{"formula": "AgSrO2", "sg": "Cmcm", "xc": "r²SCAN+rVV10", "width of the clear window above the lowest plasmon [eV]": 0.34, "width of the hyperbolic range of photon energy [eV]": 2.19, "chroma C*": 28, "lightness L*": 68, "redness a*": -3, "yellowness b*": 28}
{"formula": "BaNb3O6", "sg": "P-62m", "xc": "r²SCAN+rVV10", "width of the clear window above the lowest plasmon [eV]": 1.56, "width of the hyperbolic range of photon energy [eV]": 0.42, "chroma C*": 9, "lightness L*": 55, "redness a*": -2, "yellowness b*": -8}
{"formula": "Hf9Mg4Li2N14", "sg": "P-3m1, No. 164", "xc": "r²SCAN+rVV10", "width of the clear window above the lowest plasmon [eV]": 0.00, "width of the hyperbolic range of photon energy [eV]": 0.03, "chroma C*": 37, "lightness L*": 75, "redness a*": -5, "yellowness b*": 36}
{"formula": "Pb4Li3", "sg": "P4/mmm, No. 123", "xc": "DFT-r2SCAN", "width of the clear window above the lowest plasmon [eV]": 0.00, "width of the hyperbolic range of photon energy [eV]": 0.00, "chroma C*": 1, "lightness L*": 98, "redness a*": 0.00, "yellowness b*": 1}
{"formula": "CsBr3F", "sg": "P4/mmm, No. 123", "xc": "DFT-r2SCAN", "width of the clear window above the lowest plasmon [eV]": 0.37, "width of the hyperbolic range of photon energy [eV]": 1.45, "chroma C*": 35, "lightness L*": 52, "redness a*": 25, "yellowness b*": 24}
{"formula": "tetragonal HgO", "xc": "r²SCAN+rVV10", "width of the clear window above the lowest plasmon [eV]": 0.49, "width of the hyperbolic range of photon energy [eV]": 0.11, "chroma C*": 4, "lightness L*": 61, "redness a*": 0.00, "yellowness b*": 4}
{"formula": "MgAuIn", "sg": "F-43m", "xc": "DFT-r2SCAN", "width of the clear window above the lowest plasmon [eV]": 0.00, "width of the hyperbolic range of photon energy [eV]": 0.00, "chroma C*": 42, "lightness L*": 92, "redness a*": -11, "yellowness b*": 40}
{"formula": "BaTe3", "sg": "Cmcm, No. 63", "xc": "DFT-r2SCAN", "width of the clear window above the lowest plasmon [eV]": 0.17, "width of the hyperbolic range of photon energy [eV]": 1.26, "chroma C*": 3, "lightness L*": 85, "redness a*": 3, "yellowness b*": 2}
{"formula": "Y4SrSe5", "sg": "R-3m, No. 166", "xc": "r²SCAN+rVV10", "width of the clear window above the lowest plasmon [eV]": 0.00, "width of the hyperbolic range of photon energy [eV]": 0.00, "chroma C*": 61, "lightness L*": 72, "redness a*": 13, "yellowness b*": 59}
{"formula": "SnPd2Mg", "sg": "Fm-3m, No. 225", "xc": "DFT-r2SCAN", "width of the clear window above the lowest plasmon [eV]": 0.00, "width of the hyperbolic range of photon energy [eV]": 0.00, "chroma C*": 43, "lightness L*": 65, "redness a*": 43, "yellowness b*": 5}
{"formula": "cubic Ir2CuS4", "xc": "DFT-r2SCAN", "width of the clear window above the lowest plasmon [eV]": 0.00, "width of the hyperbolic range of photon energy [eV]": 0.00, "chroma C*": 2, "lightness L*": 66, "redness a*": -2, "yellowness b*": -1}
{"formula": "Bi7PdNa8Sb2", "sg": "P4/mmm, No. 123", "xc": "r²SCAN+rVV10", "width of the clear window above the lowest plasmon [eV]": 0.00, "width of the hyperbolic range of photon energy [eV]": 1.25, "chroma C*": 1, "lightness L*": 84, "redness a*": -1, "yellowness b*": 1}
{"formula": "CuBaSb2", "sg": "P4/nmm, No. 129", "xc": "r²SCAN+rVV10", "width of the clear window above the lowest plasmon [eV]": 0.00, "width of the hyperbolic range of photon energy [eV]": 0.92, "chroma C*": 21, "lightness L*": 64, "redness a*": 21, "yellowness b*": 2}
{"formula": "KNaBi2", "sg": "P4/mmm", "xc": "r²SCAN+rVV10", "width of the clear window above the lowest plasmon [eV]": 0.22, "width of the hyperbolic range of photon energy [eV]": 2.37, "chroma C*": 1, "lightness L*": 88, "redness a*": 0.00, "yellowness b*": -1}
{"formula": "BiSrNaI2", "sg": "P4/nmm, No. 129", "xc": "DFT-r2SCAN", "width of the clear window above the lowest plasmon [eV]": 0.49, "width of the hyperbolic range of photon energy [eV]": 1.85, "chroma C*": 51, "lightness L*": 58, "redness a*": 40, "yellowness b*": 31}
{"formula": "NbO2", "sg": "I41/amd, No. 141", "xc": "DFT-r2SCAN", "width of the clear window above the lowest plasmon [eV]": 1.27, "width of the hyperbolic range of photon energy [eV]": 1.17, "chroma C*": 43, "lightness L*": 81, "redness a*": -1, "yellowness b*": 43}
{"formula": "ZrMgS2", "sg": "P4/mmm, No. 123", "xc": "DFT-r2SCAN", "width of the clear window above the lowest plasmon [eV]": 0.00, "width of the hyperbolic range of photon energy [eV]": 0.43, "chroma C*": 24, "lightness L*": 76, "redness a*": 3, "yellowness b*": 24}
{"formula": "Ba4Ge", "sg": "Pm-3m, No. 221", "xc": "DFT-r2SCAN", "width of the clear window above the lowest plasmon [eV]": 0.00, "width of the hyperbolic range of photon energy [eV]": 0.00, "chroma C*": 1, "lightness L*": 75, "redness a*": 0.00, "yellowness b*": 1}
{"formula": "ScAgOBr", "sg": "Pmmn, No. 59", "xc": "r²SCAN+rVV10", "width of the clear window above the lowest plasmon [eV]": 2.06, "width of the hyperbolic range of photon energy [eV]": 1.73, "chroma C*": 33, "lightness L*": 43, "redness a*": 31, "yellowness b*": 12}
{"formula": "SrMoO2N", "sg": "Pmma", "xc": "DFT-r2SCAN", "width of the clear window above the lowest plasmon [eV]": 1.05, "width of the hyperbolic range of photon energy [eV]": 0.64, "chroma C*": 21, "lightness L*": 58, "redness a*": 16, "yellowness b*": 13}
{"formula": "Hf10Ca5Li2N16", "sg": "R-3m, No. 166", "xc": "r²SCAN+rVV10", "width of the clear window above the lowest plasmon [eV]": 0.08, "width of the hyperbolic range of photon energy [eV]": 0.35, "chroma C*": 21, "lightness L*": 43, "redness a*": 17, "yellowness b*": -13}
{"formula": "Ag2ZnCl6", "sg": "C2", "xc": "r²SCAN+rVV10", "width of the clear window above the lowest plasmon [eV]": 2.51, "width of the hyperbolic range of photon energy [eV]": 2.06, "chroma C*": 20, "lightness L*": 67, "redness a*": -5, "yellowness b*": 19}
{"formula": "Ta4N5", "sg": "I4/m, No. 87", "xc": "DFT-r2SCAN", "width of the clear window above the lowest plasmon [eV]": 0.00, "lightness L*": 85, "least plasma energy over polarisations [eV]": 2.97}
{"formula": "Zn2NiLi6Si3", "sg": "Cc, No. 9", "xc": "DFT-r2SCAN", "width of the clear window above the lowest plasmon [eV]": 0.00, "width of the hyperbolic range of photon energy [eV]": 0.00, "chroma C*": 23, "lightness L*": 60, "redness a*": -7, "yellowness b*": -22}
{"formula": "KCu2S2", "sg": "P42/m", "xc": "r²SCAN+rVV10", "width of the clear window above the lowest plasmon [eV]": 0.16, "width of the hyperbolic range of photon energy [eV]": 0.57, "chroma C*": 12, "lightness L*": 49, "redness a*": 12, "yellowness b*": 1}
{"formula": "YSeS", "sg": "P21/c, No. 14", "xc": "r²SCAN+rVV10", "width of the clear window above the lowest plasmon [eV]": 0.44, "width of the hyperbolic range of photon energy [eV]": 0.19, "chroma C*": 18, "lightness L*": 74, "redness a*": -1, "yellowness b*": 18}
{"formula": "SnCuMg", "sg": "P4/nmm, No. 129", "xc": "DFT-r2SCAN", "width of the clear window above the lowest plasmon [eV]": 0.00, "width of the hyperbolic range of photon energy [eV]": 0.00, "chroma C*": 28, "lightness L*": 64, "redness a*": 2, "yellowness b*": -28}
{"formula": "CuCa2LiSb4", "sg": "Pm, No. 6", "xc": "r²SCAN+rVV10", "width of the clear window above the lowest plasmon [eV]": 0.00, "width of the hyperbolic range of photon energy [eV]": 0.00, "chroma C*": 22, "lightness L*": 76, "redness a*": -4, "yellowness b*": 21}
{"formula": "RhLi2Sb", "sg": "F-43m, No. 216", "xc": "DFT-r2SCAN", "width of the clear window above the lowest plasmon [eV]": 0.00, "width of the hyperbolic range of photon energy [eV]": 0.00, "chroma C*": 5, "lightness L*": 77, "redness a*": -5, "yellowness b*": 1}
{"formula": "Ta3KS6", "sg": "P-62m, No. 189", "xc": "DFT-r2SCAN", "width of the clear window above the lowest plasmon [eV]": 1.31, "width of the hyperbolic range of photon energy [eV]": 0.75, "chroma C*": 9, "lightness L*": 54, "redness a*": 2, "yellowness b*": -8}
{"formula": "Sr2Nb2O5", "sg": "P4/mmm", "xc": "DFT-r2SCAN", "width of the clear window above the lowest plasmon [eV]": 0.00, "width of the hyperbolic range of photon energy [eV]": 0.00, "chroma C*": 35, "lightness L*": 61, "redness a*": 27, "yellowness b*": 21}
{"formula": "AgS2", "sg": "Pa-3, No. 205", "xc": "DFT-r2SCAN", "width of the clear window above the lowest plasmon [eV]": 0.68, "width of the hyperbolic range of photon energy [eV]": 0.00, "chroma C*": 34, "lightness L*": 33, "redness a*": 30, "yellowness b*": -15}